DFT results

Calculations on InGeBi [Cm] with HISS yield a density of states within about 0.2 eV of the Fermi level of 0.343 states/eV per atom. Calculations on Co3Ru [P-6m2, No. 187] with OFR2 yield a density of states within about 0.2 eV of the Fermi level of 0.977 states/eV per atom, a mean Fermi velocity of 3.366 10⁵ m/s, a spin polarisation near the Fermi level of -22.50 % and a largest spin moment on one atom of 1.696 μB. With PET-OMat-S (machine-learned potential), we obtain for GeV2C2Sn [I-4m2, No. 119] a volume of 16.1 Å³ per atom. With PBEsol, we obtain for KLiSe [P4/nmm] a formation energy of -1.22 eV per atom. Calculations on Ru3PtZr2Si4 [P-4m2, No. 115] with SCAN yield a density of states within about 0.2 eV of the Fermi level of 0.565 states/eV per atom. With PBEsol+DMFT, we obtain for TiNiCa3O6 [R-3c, No. 167] (using the Ca3NiMnO6 cell parameters) a calculated band gap of 3.12 eV. With PBEsol, we obtain for Ir2AlIn [P-3m1] a density of states within about 0.4 eV of the Fermi level of 0.407 states/eV per atom. With r2SCAN, we obtain for Nb3VO8 [Pmmm] (-1.6% uniaxial strain along [100]) a lattice constant a of 2.964 Å, a lattice constant b of 6.774 Å, a lattice constant c of 6.846 Å, a density of 5.529 g/cm³, a mean distance to the nearest neighbour of 1.995 Å and a shortest distance from Nb to its first shell of neighbours of 1.985 Å.